DFT (PBEsol) run on SrCaSi [Pnma], +2% biaxial strain in the (001) plane, other dimensions held finished: me* = 0.24 m_0
DFT (r2SCAN) run on Zn₂SSe [P3m1], -3.6% biaxial strain in the (0001) plane finished: me* = 0.17 m_0
TPSS run on clinopyroxene magnesium metagermanate [C2/c] finished: me* = 0.34 m_0
TPSS run on In₃AlP₂As₂ [R3m] finished: me* = 0.04 m_0
DFT (PBEsol) run on Ge₃SiO₈ [R3̄], -1.6% uniaxial strain along [1-100] finished: me* = 0.21 m_0
DFT (PBEsol) run on K₃LaI₆ [Fm3̄m] finished: me* = 0.42 m_0
DFT (PBEsol) run on Li2SbNbO6 [R-3] finished: me* = 0.74 m_0
DFT (PBEsol) run on GaAl₃O₆ [R3], +3.6% shear strain between [11-20] and [0001] finished: me* = 0.38 m_0
r2SCAN+rVV10 run on K₂CdF₂Br₂ [P4/mmm] finished: me* = 0.43 m_0
DFT (PBEsol) run on Cd₃Mg₄S₄Se₃ [R3m] finished: me* = 0.17 m_0
rSCAN run on stannite Cu2ZnSiS4 [I-42m] finished: me* = 0.25 m_0
DFT (PBEsol) run on Y₃Sc₂InN₆ [Cm], +3% shear strain between [100] and [010] (remark: doubtful) finished: me* = 0.34 m_0
rev-vdW-DF2 run on LuGa2AlS6 [R3], +1.5% biaxial strain in the (0001) plane finished: me* = 0.20 m_0
DFT (PBEsol) run on KScTi₂O₆ [Pmm2] (remark: doubtful) finished: me* = 1.37 m_0
DFT (PBEsol) run on CO2 [P6222], at 12 GPa finished: me* = 0.77 m_0
DFT (PBE) run on InScO₃ [P3m1] finished: me* = 0.33 m_0
DFT (PBE) run on spinel silicon nitride, at 8 GPa finished: me* = 0.39 m_0; vs measured: Si3N4 (amorphous): electron mass 0.5 m_e (film, approximate value)
non-SCC DFTB (tight binding) run on w-BN [P63mc], +1.5% uniaxial strain along [0001] finished: me* = 0.57 m_0
DFT-LDA run on Na₃AsSe₃ [P2₁3], -2.4% biaxial strain in the (001) plane (remark: doubtful) finished: me* = 1.77 m_0
DFT (PBEsol) run on cubic barium zirconate finished: me* = 0.47 m_0
DFT (PBEsol) run on PbSiS₄ [I4̄], at 1.5 GPa finished: me* = 0.42 m_0
DFT (PBE) run on lutetium niobate [P2₁] finished: me* = 2.23 m_0
PBE+D3(BJ) run on B₂NP [Pmm2] (remark: doubtful: the k-points may have missed a band edge, or a crossing of bands) finished: me* = 0.58 m_0
DFT (PBEsol) run on SnSi₅C₆ [P3m1], -2.4% biaxial strain in the (10-10) plane finished: me* = 0.39 m_0
DFT (PBE) run on lithium hexafluoroarsenate [R3̄], +3% biaxial strain in the (10-10) plane finished: me* = 1.25 m_0
DFT (PBE) run on BiSbO4 [I41/a] finished: me* = 0.75 m_0
DFT (PBE) run on Rb₂ScAgCl₆ [P4/mmm], +2% uniaxial strain along [110] (remark: doubtful) finished: me* = 3.37 m_0
DFT-LDA run on H₂TaNbO₆ [R3] finished: me* = 0.68 m_0
DFT (r2SCAN) run on LaBiAl2O6 [Fm-3m] finished: me* = 0.26 m_0
TPSS run on W₃MoSe₈ [Imm2] (remark: doubtful) finished: me* = 0.48 m_0
DFT-LDA run on magnesium metasilicate [C2/m], -1% biaxial strain in the (001) plane finished: me* = 0.39 m_0
DFT (PBEsol) run on HfSi₅N₈ [R3̄m] finished: me* = 0.45 m_0